[transition-state theory on r2SCAN+rVV10] Si(111) surface with each topmost Si atom bonded to one F atom, etch step (*Si)2SiF2 + Br2(g) → (*Si)SiBrF2 + *SiBr (Br2 breaking the Si-Si back bond; once the site has reacted with 1 F2), simulation cell of 1.15 nm² (remark: this method missed its lab check on barriers; a lower path may exist; an adsorbed atom starts beneath the surface): log10 of the elementary-step rate per free surface site in s⁻¹ from the gas at p = 1 Torr and T = 25 °C = -5.7, log10 of the elementary-step rate per free surface site in s⁻¹ from the gas at p = 1 Torr and T = 250 °C = -2.3, log10 of the elementary-step rate per free surface site in s⁻¹ from the gas at p = 1 Torr and T = 600 °C = -0.4, log₁₀[k(25 °C)/s⁻¹] for reaction from the adsorbed complex = 1.4, log₁₀[k(250 °C)/s⁻¹] for reaction from the adsorbed complex = 6.0
[transition-state theory on r2SCAN+rVV10] Ge(100)-(2×1), with one H on each dimer atom, etch step (*Ge)2(*GeH)Ge(CH3) + HF(g) → (*Ge)2GeF(CH3) + *GeH2 (HF breaking the Ge-Ge dimer bond), 1.28 nm² cell (remark: this method missed its lab check on barriers): log10 of the elementary-step rate per free surface site in s⁻¹ from the gas at p = 1 Torr and T = 25 °C = -16.1, log10 of the elementary-step rate per free surface site in s⁻¹ from the gas at p = 1 Torr and T = 250 °C = -7.8, log10 of the elementary-step rate per free surface site in s⁻¹ from the gas at p = 1 Torr and T = 600 °C = -3.4, log₁₀[k(25 °C)/s⁻¹] for reaction from the adsorbed complex = -10.3, log₁₀[k(250 °C)/s⁻¹] for reaction from the adsorbed complex = -0.8
[transition-state theory on r2SCAN+rVV10] α-cristobalite SiO₂(101) slab terminated by 4.9 single Si–OH groups per nm² of surface, etch step (*NH)SiF(CH3)2 + HCl(g) → *NH2 + SiClF(CH3)2(g) (HCl breaking the last Si-N back bond), simulation cell of 1.63 nm² (remark: this method missed its lab check on barriers; a higher saddle may lie on the way; the saddle covers only a later part of the step): log10 of the elementary-step rate per free surface site in s⁻¹ from the gas at p = 1 Torr and T = 25 °C = -2.4, log10 of the elementary-step rate per free surface site in s⁻¹ from the gas at p = 1 Torr and T = 250 °C = -0.6, log10 of the elementary-step rate per free surface site in s⁻¹ from the gas at p = 1 Torr and T = 600 °C = 0.5, log₁₀[k(25 °C)/s⁻¹] for reaction from the adsorbed complex = -1.2, log₁₀[k(250 °C)/s⁻¹] for reaction from the adsorbed complex = 4.4, log₁₀[k(600 °C)/s⁻¹] for reaction from the adsorbed complex = 7.5
[transition-state theory on r2SCAN+rVV10] fluorinated α-Al₂O₃(0001) with 10.2 F/nm², ligand transfer F* + SiBr4 → Br* + SiFBr3, which hands Br to a top Al atom (originally bonded to 2 O and 2 F), surface area of 1.37 nm² per cell (remark: this method missed its lab check on barriers; the starting site has a lower form): log10 of the gas-surface reaction rate per open site in s⁻¹ at 1 Torr and 150 °C, gas phase as the initial state = -2.4, log10 of the gas-surface reaction rate per open site in s⁻¹ at 1 Torr and 250 °C, gas phase as the initial state = -1.9, log10 of the gas-surface reaction rate per open site in s⁻¹ at 1 Torr and 350 °C, gas phase as the initial state = -1.6, log10 of the rate coefficient in s⁻¹ for crossing the activation barrier from the adsorbed state, 150 °C = 5.5, log10 of the rate coefficient in s⁻¹ for crossing the activation barrier from the adsorbed state, 250 °C = 6.8, log10 of the rate coefficient in s⁻¹ for crossing the activation barrier from the adsorbed state, 350 °C = 7.6